DFT-PBEsol run on K₂CuO₂ [#139] finished: formation energy from the elements = -1.04 eV/atom
DFT-HSE06 run on Cu2Al2SeTe3 [C2] (remark: doubtful: it includes the strain energy of another functional's geometry) finished: formation energy from the elements = -0.58 eV/atom
DFT-HSE06 run on IrGeP [#31] finished: formation energy from the elements = -0.64 eV/atom
BEEF-vdW run on Co₂AlSi [#225] (remark: doubtful: it includes the strain energy of another functional's geometry) finished: formation energy from the elements = -0.55 eV/atom
DFT-r2SCAN run on Y₃Ir₂In₄ [#174] finished: formation energy from the elements = -0.78 eV/atom
MACE-MPA-0 (machine-learned potential) run on BiS₂ (bismuth disulfide) [#12] (remark: doubtful: it includes the strain energy of another functional's geometry) finished: formation energy from the elements = -0.26 eV/atom
PET-OMat-S (machine-learned potential) run on W₃Mo₂S₇Se₃ [#8], ultrathin sheet, 1 layer (remark: doubtful: it includes the strain energy of another functional's geometry) finished: formation energy from the elements = -0.78 eV/atom
r2SCAN+SOC run on ScPd₇Ge₂ [#139] (remark: doubtful: it includes the strain energy of another functional's geometry) finished: formation energy from the elements = -0.66 eV/atom
PET-OMAD-S (machine-learned potential) run on La₂Ir₆Zn [#164] finished: formation energy from the elements = -0.21 eV/atom
rev-vdW-DF2 run on SnPt₂Se₆ [#162] finished: formation energy from the elements = -0.37 eV/atom
DFT-r2SCAN run on K₂UBr₆ [#225] finished: formation energy from the elements = -1.88 eV/atom
DFT (LDA) run on Hf₂ZrTiPd₄Ge₈ [#107] (remark: doubtful: it includes the strain energy of another functional's geometry) finished: formation energy from the elements = -0.60 eV/atom